Relaxed structures from a DFT study of these cases:
- an O vacancy with added H near the interface of SiO2 on the polar faces of 4H-SiC
- an O vacancy near the interface of SiO2 on the polar faces of 4H-SiC

They can include metastable forms and reference structures, such as a clean host or a free molecule. Learned potentials proposed many of the starting structures, and made any amorphous part.

A periodic cell (C91H9O62Si120, charge +2, net moment 1 μB), relaxed in HSE06:
282
Lattice="11.0972 0 0 -0.4268 11.089 0 -0.8096 0.6209 25.9901" pbc="T T T"
C 4.071 4.643 0.524
C 3.181 7.635 0.649
C 7.973 1.056 0.748
C 4.945 1.645 0.662
C 0.979 5.31 0.739
C 6.163 6.873 0.721
C 8.273 9.051 0.696
C 10.861 0.126 0.781
C 1.897 2.391 0.777
C 10.022 3.064 0.807
C 7.042 3.901 0.797
C 9.19 6.079 0.823
C 0.189 8.3 0.818
C 5.318 9.829 0.788
C 2.328 10.569 0.771
Si 3.636 2.906 1.248
Si 2.761 5.862 1.185
Si 5.746 5.139 1.311
Si 4.887 8.098 1.347
Si 7.042 10.339 1.287
Si 1.47 0.671 1.393
Si 6.606 2.186 1.365
Si 0.616 3.588 1.401
Si 8.745 4.331 1.409
Si -0.218 6.595 1.449
Si 7.861 7.338 1.354
Si 1.902 8.829 1.356
Si 9.985 9.512 1.382
Si 4.044 11.053 1.371
Si 9.642 1.376 1.514
C 2.756 5.851 3.138
C 3.627 2.906 3.176
C 5.734 5.12 3.21
C 7.882 7.331 3.241
C 4.883 8.083 3.23
C 1.91 8.814 3.245
C 7.039 10.321 3.205
C 1.475 0.676 3.274
C 9.608 1.397 3.349
C 6.601 2.159 3.251
C 0.625 3.617 3.279
C 8.742 4.366 3.28
C -0.216 6.58 3.304
C 10.003 9.53 3.267
C 4.041 11.044 3.252
Si 5.315 3.395 3.849
Si 2.347 4.134 3.828
Si 4.453 6.35 3.828
Si 6.597 8.581 3.841
Si 6.175 0.437 3.867
Si 3.19 1.187 3.862
Si 0.217 1.903 3.929
Si 8.304 2.641 3.898
Si 10.451 4.853 3.9
Si 7.443 5.605 3.859
Si 1.502 7.081 3.857
Si 9.586 7.814 3.892
Si 3.611 9.316 3.871
Si 0.622 10.034 3.884
Si 8.731 10.759 3.905
C 2.347 4.133 5.744
C 4.455 6.351 5.736
C 6.592 8.572 5.744
C 6.171 0.423 5.763
C 3.186 1.18 5.77
C 0.204 1.904 5.807
C 8.3 2.638 5.782
C 5.315 3.387 5.753
C 10.447 4.857 5.783
C 7.445 5.603 5.754
C 1.497 7.082 5.757
C 9.587 7.815 5.78
C 3.608 9.312 5.77
C 0.623 10.037 5.784
C 8.726 10.761 5.79
Si 1.484 0.675 6.405
Si 9.581 1.402 6.386
Si 6.587 2.144 6.376
Si 3.615 2.9 6.386
Si 0.644 3.636 6.382
Si 8.73 4.368 6.372
Si 5.731 5.118 6.357
Si 2.765 5.851 6.382
Si -0.212 6.588 6.372
Si 7.866 7.335 6.36
Si 4.885 8.074 6.368
Si 1.908 8.806 6.391
Si 10.013 9.539 6.398
Si 7.016 10.284 6.394
Si 4.037 11.033 6.39
C 5.725 5.118 8.247
C 7.862 7.339 8.242
C 1.478 0.678 8.306
C 9.577 1.397 8.268
C 6.58 2.133 8.267
C 3.612 2.893 8.294
C 0.645 3.635 8.27
C 8.732 4.363 8.258
C 2.759 5.849 8.287
C -0.21 6.592 8.257
C 4.884 8.07 8.271
C 1.904 8.807 8.294
C 10.012 9.545 8.292
C 7.013 10.285 8.295
C 4.032 11.028 8.296
Si 10.04 3.112 8.845
Si 6.99 3.866 8.829
Si 9.164 6.121 8.818
Si 7.872 0.924 8.906
Si 4.881 1.659 8.934
Si 1.91 2.408 8.924
Si 4.033 4.616 8.914
Si 1.053 5.354 8.907
Si 6.162 6.837 8.879
Si 3.185 7.573 8.913
Si 0.194 8.312 8.904
Si 8.298 9.051 8.892
Si 5.304 9.789 8.913
Si 2.33 10.532 8.918
Si -0.664 11.274 8.907
C 10.05 3.097 10.72
C 6.981 3.854 10.686
C 9.163 6.123 10.672
C 7.872 0.924 10.832
C 1.905 2.416 10.846
C 4.034 4.616 10.829
C 1.05 5.349 10.827
C 6.161 6.834 10.784
C 3.183 7.573 10.827
C 0.183 8.309 10.814
C 8.295 9.046 10.796
C 5.3 9.786 10.828
C 2.321 10.534 10.823
C -0.671 11.283 10.819
C 4.876 1.657 10.873
Si 8.727 4.36 11.085
Si 1.47 0.686 11.415
Si 9.576 1.43 11.432
Si 6.599 2.176 11.434
Si 0.601 3.63 11.447
Si 5.766 5.096 11.381
Si -0.26 6.565 11.388
Si 7.879 7.296 11.363
Si 4.892 8.058 11.449
Si 1.891 8.806 11.42
Si 9.998 9.557 11.396
Si 7.015 10.271 11.406
Si 3.601 2.91 11.497
Si 2.761 5.849 11.452
Si 4.02 11.008 11.471
C 8.737 4.34 12.813
C 1.467 0.688 13.308
C 5.814 5.08 13.268
C -0.286 6.536 13.296
C 7.902 7.262 13.265
C 1.868 8.805 13.304
C 9.988 9.581 13.319
C 7.007 10.251 13.308
C 6.615 2.181 13.373
C 0.554 3.635 13.429
C 2.778 5.863 13.367
C 4.906 8.046 13.4
C 4.02 10.988 13.417
C 9.558 1.454 13.487
C 3.579 2.929 13.476
Si 10.18 4.805 13.846
Si 7.627 5.436 13.78
Si 9.589 7.806 13.81
Si 6.176 0.428 13.906
Si 0.208 1.894 13.947
Si 8.332 2.905 13.877
Si 4.55 6.288 13.927
Si 1.418 7.074 13.903
Si 6.646 8.482 13.923
Si 0.614 10.045 13.894
Si 8.67 10.781 13.889
Si 3.173 1.163 13.965
Si 5.348 3.418 13.968
Si 2.248 4.206 14.05
Si 3.556 9.218 14.025
C 8.705 4.423 15.135
H 1.254 7.146 15.352
O 9.571 7.97 15.448
O 6.279 0.387 15.546
O 2.977 1.028 15.613
O 5.534 3.618 15.601
O 4.805 6.145 15.556
O 6.974 8.433 15.578
O 3.333 8.974 15.645
O 0.641 10.209 15.553
O 0.442 1.64 15.736
O 1.988 4.485 15.671
O 8.377 10.524 15.746
H 8.677 4.471 16.22
Si 8.438 8.827 16.167
Si 1.619 0.464 16.261
H -0.168 1.902 16.523
Si 5.205 4.901 16.53
Si 6.987 11.243 16.626
Si 2.421 5.157 17.09
O 2.514 6.767 17.079
Si 3.146 8.258 17.099
O 7.964 1.556 17.159
O 3.887 4.562 17.409
O 6.272 5.261 17.682
O 4.636 8.24 17.717
O 8.841 8.838 17.694
O 6.499 10.216 17.738
O 10.358 1.905 17.929
O 1.258 11.475 17.852
O 2.142 9.091 18.057
O 1.522 4.629 18.326
Si 8.804 2.186 18.393
O 8.659 3.777 18.535
H -0.094 2.181 18.605
Si 5.747 9.01 18.574
O 9.056 6.424 18.721
Si 4.537 2.432 18.94
O 6.87 7.949 19.029
Si 8.485 7.911 18.977
Si 1.55 10.286 18.97
O 2.967 2.625 19.345
Si 5.877 5.138 19.298
Si 8.704 5.066 19.534
O 5.104 1.086 19.634
O 5.4 3.627 19.601
O 8.376 1.399 19.716
Si 1.915 3.787 19.672
H 4.871 6.115 19.702
O 0.139 10.019 19.692
O 5.054 9.617 19.87
O 0.528 3.057 20.135
O 2.626 10.66 20.113
O 7.241 5.302 20.155
O 9.127 8.572 20.272
Si 4.208 10.863 20.436
O 9.782 4.828 20.69
O 2.457 4.722 20.879
Si -0.939 9.668 20.858
Si 8.758 1.153 21.283
Si -0.469 3.61 21.329
O 9.294 10.947 21.323
O 9.635 2.431 21.729
O 1.059 6.707 21.782
O 4.595 10.974 21.985
O -0.19 9.017 22.115
O 7.407 1.038 22.157
Si 1.696 5.282 22.206
O 0.485 4.205 22.491
Si 0.217 7.629 22.814
Si 5.674 11.624 23.012
O 9.984 6.79 23.233
O 2.568 5.533 23.528
O 5.269 1.601 23.859
O 8.852 4.461 24.12
O 1.167 7.905 24.087
O 4.112 3.709 24.237
O 6.176 10.628 24.157
O 9.774 2.047 24.335
O 5.099 5.999 24.339
O 3.953 8.193 24.289
O 6.691 8.251 24.311
O 2.389 10.116 24.343
O 8.714 10.407 24.35
O 2.659 1.576 24.374
O 0.013 11.264 24.351
Si 9.595 5.878 24.507
Si 3.704 5.185 24.639
Si 4.098 2.215 24.769
Si 5.333 7.522 24.847
Si 2.462 8.57 24.795
Si 7.313 9.697 24.822
Si 1.515 11.327 24.918
Si 9.647 11.645 24.912
Si 8.812 3.129 25.076
O -0.09 5.674 25.318
O 7.47 2.138 25.361
O 8.553 6.758 25.381
H 1.005 3.02 25.672
H 6.266 4.512 25.693
H -0.639 8.873 25.714
H 4.481 10.46 25.684

A periodic cell (C91H9O62Si120, charge +2, net moment 1 μB), relaxed in HSE06:
282
Lattice="11.0972 0 0 -0.4268 11.089 0 -0.8096 0.6209 25.9901" pbc="T T T"
C 4.071 4.639 0.52
C 3.181 7.632 0.645
C 7.973 1.052 0.745
C 4.943 1.641 0.661
C 0.98 5.306 0.735
C 6.163 6.869 0.717
C 8.272 9.048 0.69
C 10.86 0.124 0.776
C 1.897 2.387 0.773
C 10.023 3.061 0.802
C 7.042 3.897 0.792
C 9.19 6.075 0.819
C 0.189 8.297 0.813
C 5.318 9.825 0.785
C 2.328 10.565 0.767
Si 3.636 2.903 1.248
Si 2.761 5.858 1.183
Si 5.747 5.136 1.309
Si 4.887 8.094 1.345
Si 7.042 10.336 1.286
Si 1.47 0.668 1.391
Si 6.607 2.183 1.363
Si 0.617 3.585 1.399
Si 8.745 4.327 1.406
Si -0.218 6.591 1.446
Si 7.861 7.334 1.351
Si 1.902 8.825 1.354
Si 9.985 9.508 1.379
Si 4.043 11.048 1.369
Si 9.641 1.373 1.512
C 2.757 5.848 3.134
C 6.602 2.156 3.247
C 3.628 2.903 3.173
C 5.735 5.117 3.207
C 7.883 7.328 3.237
C 4.885 8.079 3.227
C 1.911 8.811 3.241
C 7.04 10.318 3.201
C 4.042 11.04 3.249
C 1.476 0.673 3.27
C 9.609 1.394 3.345
C 0.626 3.614 3.275
C 8.743 4.362 3.276
C -0.215 6.577 3.299
C 10.004 9.527 3.263
Si 5.316 3.391 3.848
Si 2.348 4.131 3.827
Si 4.454 6.347 3.827
Si 6.598 8.577 3.838
Si 6.176 0.434 3.865
Si 3.191 1.183 3.861
Si 0.218 1.9 3.927
Si 8.305 2.638 3.897
Si 10.452 4.849 3.898
Si 7.445 5.601 3.856
Si 1.504 7.077 3.855
Si 9.588 7.81 3.89
Si 3.612 9.312 3.869
Si 0.624 10.031 3.882
Si 8.732 10.756 3.903
C 5.317 3.384 5.75
C 2.348 4.13 5.74
C 4.457 6.347 5.732
C 6.594 8.569 5.74
C 6.173 0.42 5.76
C 3.188 1.177 5.766
C 0.206 1.901 5.804
C 8.302 2.635 5.779
C 10.449 4.854 5.779
C 7.447 5.6 5.751
C 1.499 7.078 5.754
C 9.59 7.812 5.776
C 3.61 9.308 5.766
C 0.625 10.034 5.78
C 8.728 10.758 5.786
Si 1.486 0.672 6.403
Si 9.584 1.399 6.384
Si 6.589 2.141 6.375
Si 3.616 2.897 6.385
Si 0.646 3.632 6.381
Si 8.733 4.365 6.37
Si 5.733 5.115 6.355
Si 2.767 5.848 6.38
Si -0.21 6.584 6.37
Si 7.869 7.332 6.357
Si 4.888 8.071 6.366
Si 1.91 8.803 6.389
Si 10.015 9.536 6.396
Si 7.018 10.281 6.392
Si 4.039 11.03 6.388
C 5.728 5.115 8.244
C 7.865 7.335 8.238
C 1.481 0.675 8.302
C 9.58 1.394 8.265
C 6.583 2.13 8.264
C 3.615 2.889 8.291
C 0.648 3.631 8.266
C 8.735 4.36 8.255
C 2.762 5.846 8.284
C -0.207 6.588 8.254
C 4.887 8.068 8.267
C 1.907 8.804 8.289
C 10.015 9.542 8.288
C 7.016 10.283 8.291
C 4.035 11.025 8.292
Si 10.044 3.108 8.845
Si 6.994 3.863 8.827
Si 9.167 6.117 8.816
Si 7.876 0.922 8.906
Si 4.884 1.657 8.932
Si 1.913 2.405 8.925
Si 4.036 4.612 8.911
Si 1.056 5.349 8.906
Si 6.165 6.834 8.876
Si 3.188 7.57 8.91
Si 0.198 8.308 8.901
Si 8.301 9.048 8.889
Si 5.307 9.787 8.911
Si 2.333 10.529 8.917
Si -0.661 11.271 8.906
C 10.054 3.093 10.718
C 6.985 3.852 10.683
C 9.167 6.12 10.669
C 7.877 0.922 10.83
C 1.909 2.413 10.843
C 4.038 4.612 10.826
C 1.053 5.342 10.824
C 6.165 6.831 10.78
C 3.187 7.571 10.822
C 0.187 8.306 10.809
C 8.299 9.044 10.792
C 5.304 9.785 10.825
C 2.325 10.533 10.82
C -0.667 11.28 10.816
C 4.88 1.655 10.869
Si 8.733 4.356 11.082
Si 1.472 0.685 11.42
Si 9.584 1.428 11.438
Si 6.603 2.173 11.431
Si 5.77 5.093 11.378
Si 2.764 5.846 11.447
Si -0.255 6.56 11.384
Si 7.884 7.293 11.359
Si 4.895 8.056 11.444
Si 1.895 8.804 11.416
Si 10.004 9.554 11.392
Si 7.019 10.269 11.401
Si 3.603 2.907 11.496
Si 0.605 3.623 11.457
Si 4.023 11.007 11.469
C 8.743 4.338 12.811
C 1.47 0.687 13.301
C 5.818 5.079 13.267
C -0.28 6.532 13.29
C 7.906 7.259 13.261
C 1.873 8.802 13.298
C 9.994 9.576 13.312
C 7.013 10.249 13.306
C 6.619 2.182 13.369
C 0.558 3.625 13.433
C 2.782 5.86 13.359
C 4.91 8.045 13.393
C 4.026 10.989 13.416
C 9.568 1.453 13.482
C 3.583 2.927 13.474
Si 10.19 4.798 13.843
Si 7.633 5.432 13.776
Si 9.597 7.803 13.801
Si 6.182 0.43 13.899
Si 8.342 2.898 13.871
Si 4.552 6.287 13.918
Si 1.424 7.072 13.895
Si 6.651 8.48 13.915
Si 0.622 10.049 13.893
Si 8.682 10.783 13.87
Si 3.168 1.159 13.969
Si 0.218 1.882 14.023
Si 5.35 3.416 13.964
Si 2.249 4.203 14.041
Si 3.56 9.22 14.015
C 8.709 4.421 15.13
H 1.261 7.143 15.345
O 9.578 7.956 15.443
O 6.3 0.403 15.544
O 0.641 10.21 15.547
O 2.967 1.029 15.613
O 5.535 3.619 15.602
O 4.804 6.148 15.552
O 6.977 8.431 15.575
O 3.345 8.976 15.635
O 0.402 1.647 15.733
O 2.002 4.499 15.664
O 8.387 10.513 15.746
Si 1.555 0.52 16.22
H 8.68 4.473 16.215
Si 8.447 8.815 16.154
Si 5.205 4.906 16.523
Si 7.011 11.224 16.605
O 8.031 1.534 17.144
H -0.331 1.95 17.134
Si 2.428 5.175 17.074
O 2.516 6.783 17.085
Si 3.144 8.278 17.089
O 3.89 4.578 17.415
O 6.272 5.266 17.682
O 4.635 8.255 17.713
O 8.842 8.832 17.686
O 6.509 10.232 17.742
O 1.209 11.497 17.826
O 2.142 9.114 18.044
O 10.393 1.951 18.078
O 1.519 4.641 18.308
Si 8.731 2.195 18.423
O 8.635 3.776 18.548
Si 5.744 9.025 18.569
O 9.041 6.422 18.72
H -0.085 2.332 18.781
Si 4.535 2.445 18.925
Si 1.539 10.319 18.934
Si 8.48 7.917 18.97
O 6.867 7.964 19.034
O 2.959 2.626 19.324
Si 5.856 5.155 19.291
Si 8.679 5.081 19.545
O 5.113 1.106 19.624
O 5.382 3.644 19.602
Si 1.923 3.801 19.643
O 8.364 1.377 19.726
H 4.856 6.137 19.692
O 0.139 10.035 19.685
O 5.05 9.636 19.862
O 0.508 3.067 20.08
O 2.618 10.699 20.079
O 7.219 5.31 20.161
O 9.138 8.566 20.264
Si 4.198 10.883 20.419
O 9.765 4.822 20.689
Si -0.928 9.661 20.85
O 2.454 4.715 20.865
Si 8.755 1.132 21.301
Si -0.475 3.608 21.316
O 9.29 10.932 21.323
O 9.645 2.415 21.704
O 1.054 6.693 21.774
O 4.581 10.993 21.971
O -0.18 9.008 22.105
O 7.403 1.037 22.163
Si 1.7 5.274 22.198
O 0.496 4.182 22.464
Si 0.22 7.621 22.81
Si 5.66 11.618 23.012
O 9.987 6.783 23.228
O 2.569 5.519 23.519
O 5.266 1.594 23.866
O 8.859 4.454 24.11
O 1.174 7.895 24.078
O 6.167 10.611 24.142
O 4.113 3.703 24.233
O 9.772 2.041 24.323
O 5.096 5.995 24.332
O 3.954 8.191 24.284
O 6.693 8.242 24.308
O 2.385 10.111 24.337
O 8.708 10.407 24.342
O 0.01 11.258 24.346
O 2.656 1.572 24.371
Si 9.597 5.873 24.505
Si 3.705 5.178 24.638
Si 4.094 2.211 24.772
Si 5.333 7.517 24.845
Si 2.464 8.567 24.793
Si 7.31 9.691 24.817
Si 1.512 11.322 24.916
Si 9.645 11.641 24.909
Si 8.813 3.124 25.073
O -0.088 5.671 25.312
O 7.473 2.131 25.356
O 8.552 6.751 25.376
H 1.006 3.017 25.669
H 6.267 4.508 25.688
H -0.638 8.87 25.709
H 4.481 10.456 25.681

A periodic cell (C91H9O62Si120, charge +1), relaxed in HSE06:
282
Lattice="11.0972 0 0 -0.4268 11.089 0 -0.8096 0.6209 25.9901" pbc="T T T"
C 4.062 4.637 0.521
C 3.171 7.629 0.644
C 7.964 1.051 0.743
C 4.936 1.638 0.657
C 0.97 5.304 0.735
C 6.154 6.867 0.718
C 8.267 9.042 0.7
C 10.851 0.118 0.781
C 1.887 2.385 0.774
C 10.013 3.058 0.806
C 7.033 3.895 0.793
C 9.182 6.073 0.82
C 0.18 8.294 0.816
C 5.308 9.822 0.789
C 2.318 10.564 0.77
Si 3.628 2.9 1.244
Si 2.752 5.855 1.181
Si 5.737 5.133 1.307
Si 4.877 8.091 1.343
Si 7.034 10.333 1.283
Si 1.46 0.665 1.391
Si 6.597 2.18 1.36
Si 0.607 3.583 1.398
Si 8.736 4.325 1.405
Si -0.227 6.589 1.447
Si 7.852 7.33 1.354
Si 1.894 8.823 1.353
Si 9.977 9.505 1.382
Si 4.035 11.047 1.368
Si 9.633 1.37 1.511
C 2.748 5.845 3.134
C 6.593 2.153 3.246
C 3.619 2.9 3.172
C 5.726 5.114 3.206
C 7.874 7.324 3.239
C 4.875 8.076 3.227
C 1.902 8.808 3.241
C 7.032 10.316 3.201
C 4.033 11.038 3.249
C 1.467 0.67 3.271
C 9.6 1.391 3.345
C 0.618 3.611 3.275
C 8.734 4.36 3.276
C -0.223 6.574 3.3
C 9.995 9.524 3.266
Si 5.307 3.389 3.847
Si 2.34 4.128 3.826
Si 4.445 6.344 3.826
Si 6.589 8.575 3.838
Si 6.168 0.431 3.865
Si 3.183 1.181 3.86
Si 0.209 1.898 3.927
Si 8.296 2.635 3.896
Si 10.444 4.847 3.898
Si 7.436 5.598 3.857
Si 1.495 7.074 3.855
Si 9.579 7.807 3.891
Si 3.603 9.31 3.869
Si 0.615 10.028 3.883
Si 8.723 10.753 3.903
C 5.309 3.381 5.748
C 2.34 4.127 5.739
C 4.449 6.344 5.731
C 6.585 8.567 5.739
C 6.165 0.417 5.758
C 3.179 1.174 5.765
C 0.197 1.898 5.803
C 8.293 2.632 5.777
C 10.44 4.851 5.778
C 7.438 5.597 5.75
C 1.49 7.075 5.753
C 9.581 7.809 5.776
C 3.602 9.306 5.765
C 0.617 10.031 5.78
C 8.72 10.755 5.785
Si 1.478 0.669 6.404
Si 9.575 1.396 6.385
Si 6.581 2.138 6.375
Si 3.608 2.894 6.385
Si 0.637 3.63 6.381
Si 8.724 4.362 6.371
Si 5.724 5.112 6.356
Si 2.759 5.845 6.381
Si -0.219 6.581 6.371
Si 7.86 7.329 6.358
Si 4.879 8.068 6.366
Si 1.902 8.8 6.389
Si 10.007 9.533 6.397
Si 7.01 10.278 6.393
Si 4.031 11.027 6.388
C 5.72 5.112 8.242
C 7.857 7.333 8.237
C 1.473 0.672 8.299
C 9.572 1.391 8.262
C 6.575 2.126 8.261
C 3.607 2.886 8.287
C 0.639 3.629 8.263
C 8.727 4.357 8.253
C 2.753 5.843 8.282
C -0.216 6.586 8.252
C 4.878 8.064 8.265
C 1.898 8.799 8.286
C 10.006 9.539 8.286
C 7.008 10.28 8.289
C 4.027 11.022 8.288
Si 10.035 3.105 8.847
Si 6.986 3.859 8.828
Si 9.158 6.114 8.817
Si 7.868 0.919 8.908
Si 4.875 1.653 8.933
Si 1.904 2.403 8.924
Si 4.027 4.609 8.912
Si 1.047 5.347 8.908
Si 6.157 6.831 8.877
Si 3.179 7.566 8.911
Si 0.189 8.306 8.904
Si 8.293 9.045 8.891
Si 5.3 9.784 8.911
Si 2.325 10.525 8.915
Si -0.67 11.268 8.907
C 10.046 3.09 10.716
C 6.977 3.848 10.68
C 9.158 6.116 10.667
C 7.87 0.919 10.827
C 1.9 2.41 10.835
C 4.029 4.609 10.822
C 1.044 5.342 10.821
C 6.157 6.828 10.776
C 3.178 7.567 10.82
C 0.177 8.304 10.809
C 8.291 9.04 10.79
C 5.298 9.78 10.819
C 2.318 10.526 10.809
C -0.676 11.277 10.81
C 4.871 1.651 10.865
Si 8.725 4.352 11.084
Si 1.467 0.679 11.411
Si 9.576 1.425 11.447
Si 6.595 2.168 11.435
Si 5.762 5.09 11.377
Si -0.265 6.559 11.389
Si 7.875 7.29 11.362
Si 4.887 8.053 11.445
Si 1.887 8.801 11.419
Si 9.994 9.555 11.399
Si 7.012 10.267 11.405
Si 3.593 2.903 11.497
Si 0.597 3.621 11.458
Si 2.755 5.841 11.45
Si 4.014 11 11.467
C 8.733 4.333 12.809
C 1.469 0.679 13.275
C 5.809 5.075 13.258
C -0.292 6.532 13.293
C 7.897 7.256 13.259
C 1.862 8.799 13.298
C 9.982 9.58 13.314
C 7.006 10.246 13.302
C 6.611 2.174 13.368
C 0.552 3.625 13.42
C 2.772 5.856 13.359
C 4.902 8.042 13.386
C 4.016 10.978 13.402
C 9.565 1.451 13.476
C 3.574 2.921 13.464
Si 10.182 4.792 13.843
Si 7.625 5.428 13.777
Si 9.585 7.808 13.808
Si 6.168 0.418 13.899
Si 8.338 2.893 13.875
Si 4.543 6.285 13.915
Si 1.414 7.069 13.898
Si 6.642 8.478 13.916
Si 0.613 10.053 13.897
Si 8.668 10.787 13.896
Si 3.161 1.149 13.96
Si 0.228 1.876 14.014
Si 5.339 3.412 13.957
Si 3.549 9.211 14.022
Si 2.238 4.197 14.051
C 8.701 4.416 15.129
H 1.251 7.138 15.348
O 9.557 7.978 15.443
O 4.799 6.153 15.54
O 0.637 10.22 15.542
O 5.827 11.45 15.535
O 2.982 1.005 15.594
O 5.519 3.624 15.585
O 6.965 8.427 15.567
O 3.337 8.945 15.636
O 0.457 1.661 15.672
O 1.995 4.486 15.669
O 8.354 10.532 15.748
Si 1.557 0.536 16.225
H 8.675 4.456 16.213
Si 8.424 8.837 16.164
Si 5.196 4.91 16.515
Si 6.951 11.25 16.636
Si 2.412 5.142 17.103
O 2.492 6.755 17.079
Si 3.128 8.246 17.098
O 7.836 1.574 17.201
H -0.419 1.911 17.27
O 3.892 4.576 17.408
H 4.679 2.083 17.552
O 6.286 5.271 17.643
O 4.62 8.213 17.721
O 8.822 8.824 17.69
O 6.474 10.189 17.726
O 1.281 11.478 17.816
O 10.274 1.618 18.096
O 2.132 9.081 18.054
O 1.524 4.61 18.342
Si 8.794 2.128 18.415
O 8.725 3.744 18.494
Si 5.733 8.986 18.573
O 9.062 6.408 18.708
Si 1.537 10.304 18.934
Si 4.532 2.368 18.977
O 6.861 7.929 19.032
Si 8.478 7.889 18.97
Si 5.899 5.1 19.256
O 2.982 2.628 19.365
O 5.444 3.58 19.503
Si 8.733 5.025 19.497
Si 1.896 3.756 19.69
H 4.89 6.057 19.697
O 0.134 10.01 19.671
O 5.095 1.088 19.774
O 8.261 1.432 19.76
O 5.043 9.598 19.869
O 7.262 5.25 20.114
O 2.612 10.64 20.104
O 0.554 3.039 20.223
O 9.122 8.561 20.261
Si 4.186 10.822 20.47
O 9.785 4.813 20.683
Si -0.95 9.678 20.827
O 2.447 4.718 20.894
Si 8.728 1.157 21.285
Si -0.476 3.595 21.344
O 9.27 10.949 21.297
O 9.604 2.431 21.756
O 1.053 6.716 21.785
O 4.582 10.874 22.03
O -0.21 9.028 22.101
O 7.396 0.999 22.196
Si 1.671 5.277 22.206
O 0.443 4.234 22.527
Si 0.201 7.643 22.797
Si 5.653 11.585 23.022
O 9.972 6.803 23.234
O 2.55 5.533 23.534
O 5.238 1.579 23.845
O 8.838 4.463 24.125
O 1.147 7.922 24.081
O 4.109 3.704 24.237
O 6.152 10.627 24.206
O 9.771 2.045 24.347
O 5.088 5.994 24.337
O 3.941 8.188 24.288
O 6.681 8.245 24.309
O 2.39 10.12 24.348
O 2.636 1.581 24.379
O 8.7 10.402 24.352
O 0.001 11.25 24.355
Si 9.591 5.88 24.498
Si 3.69 5.18 24.631
Si 4.084 2.208 24.761
Si 5.322 7.517 24.843
Si 2.449 8.569 24.788
Si 7.303 9.689 24.828
Si 1.503 11.324 24.917
Si 9.635 11.638 24.911
Si 8.801 3.128 25.073
O -0.098 5.67 25.315
O 7.456 2.139 25.357
O 8.55 6.759 25.379
H 0.995 3.015 25.67
H 6.256 4.506 25.689
H -0.647 8.867 25.712
H 4.472 10.454 25.685
